2H-MoTe2 (P63/mmc) substitutionally doped with antimony to 2.6×10²⁰ cm⁻³ (1% of the tellurium sites), layered bulk, neutral dopants in a periodic supercell, undoped r2SCAN+rVV10 lattice parameters, without SOC by TASK on r2SCAN+rVV10 geometries (remark: not checked against measurements) → EF depth below EV (undoped host in the RBA, same hole density p) 0.090 eV, DOS at the Fermi level in the rigid-band approximation (undoped host, same hole density) 5.7e+21 per eV per cm³
CdTe:P (F-43m, N_P = 9.0×10²⁰ cm⁻³, 6.25% of Te sites), regular array of uncharged dopant atoms, r2SCAN+rVV10-optimized cell of the undoped host, spin-orbit effects omitted by TASK on r2SCAN geometries (remark: not checked against measurements) → E_VBM − EF 0.183 eV, EC − EF 2.118 eV
2H-MoTe2 (P63/mmc) with V on 3.12% of the Mo sites (4.1×10²⁰ cm⁻³), bulk layered crystal, periodic array of neutral dopants, at the undoped r2SCAN+rVV10 lattice, no spin-orbit coupling by r2SCAN on r2SCAN+rVV10 geometries (remark: not checked against measurements) → EF depth below EV (undoped host in the RBA, same hole density p) 0.121 eV, DOS at the Fermi level in the rigid-band approximation (undoped host, same hole density) 7.3e+21 per eV per cm³
crystalline AlAs (F-43m) containing 6.25 Cd_Al impurities per hundred Al sites (1.4×10²¹ cm⁻³), periodically repeated neutral dopants, lattice constants fixed at the undoped r2SCAN values, no SOC by TASK on r2SCAN geometries (remark: not checked against measurements) → E_VBM − EF 0.178 eV, EC − EF 2.519 eV
AlAs (F-43m) with Ge on 3.12% of the As sites (6.8×10²⁰ cm⁻³), periodic array of neutral dopants, at the undoped r2SCAN lattice, no spin-orbit coupling by TASK on r2SCAN geometries (remark: not checked against measurements) → EF depth below EV (undoped host in the RBA, same hole density p) 0.145 eV, DOS at the Fermi level in the rigid-band approximation (undoped host, same hole density) 6.9e+21 per eV per cm³
GaAlAs2 (P-4m2) at a substitutional C doping level of 1.4×10²¹/cm³ (6.25% of As positions), ordered alloy supercell, periodic charge-neutral doping, pristine r2SCAN lattice constants, SOC not included by HSE06 on r2SCAN geometries (remark: not checked against measurements) → EF depth below EV (undoped host in the RBA, same hole density p) 0.292 eV, DOS at the Fermi level in the rigid-band approximation (undoped host, same hole density) 7.4e+21 per eV per cm³
crystalline InP (F-43m) containing 6.25 Hg_In impurities per hundred In sites (1.2×10²¹ cm⁻³), regular array of uncharged dopant atoms, r2SCAN+rVV10-optimized cell of the undoped host, spin-orbit effects omitted by HSE06 on r2SCAN geometries (remark: not checked against measurements) → EF depth below EV (undoped host in the RBA, same hole density p) 0.284 eV, DOS at the Fermi level in the rigid-band approximation (undoped host, same hole density) 6.8e+21 per eV per cm³
Be-substituted GaAlAs2 (P-4m2, 6.25% of Ga atoms replaced, dopant density 6.8×10²⁰ cm⁻³), ordered alloy supercell, periodic charge-neutral doping, pristine r2SCAN lattice constants, SOC not included by HSE06 on r2SCAN geometries (remark: not checked against measurements) → Fermi energy below the valence band edge for jellium doping of the pure host to the same hole density 0.200 eV
crystalline AlP (F-43m) containing 6.25 Cd_Al impurities per hundred Al sites (1.5×10²¹ cm⁻³), periodically repeated neutral dopants, lattice constants fixed at the undoped r2SCAN values, no SOC by HSE06 on r2SCAN geometries (remark: not checked against measurements) → E_VBM − EF 0.165 eV, EC − EF 2.316 eV
crystalline SiGe (F-43m) containing 6.25 Zn_Si impurities per hundred Si sites (1.5×10²¹ cm⁻³), ordered alloy supercell, periodic charge-neutral doping, pristine r2SCAN lattice constants, SOC not included by HSE06 on r2SCAN geometries (remark: not checked against measurements) → Fermi energy below the valence band edge for jellium doping of the pure host to the same hole density 0.686 eV